Computed values

Task: estimate the GGA-PBEsol result for a (110) thin film of CrTi2Te4 (≈7-Å-thick layer with the outermost Te substituted by S, indices in the ordered crystal's lattice basis).
Answer: magnetic moment 0.5 Bohr magnetons per atom

Task: estimate the HSE result for the (100) surface of Fe3Al (No. 139) (film 6.0 angstroms in thickness) (remark: doubtful: the run may have ended in a false, metastable or unconverged electronic or spin state).
Answer: magnetic moment 2.1 Bohr magnetons per atom